1. CsScTe2 (P63/mmc), on the lattice of RbScTe2: mTASK mean electron mass 0.62 electron masses
2. Pb2SeS (P-4m2): PBEsol (remark: doubtful: the gap is so narrow that the bands may be inverted) mean electron mass 0.44 electron masses
3. AsCaO6Sb (P-31m), on the lattice of SrSbAsO6: r2SCAN mean electron mass 0.49 electron masses
4. tellurium(IV) oxide (TeO2) (Ima2), +1.5% shear strain between [001] and [100]: r2SCAN mean electron mass 0.54 electron masses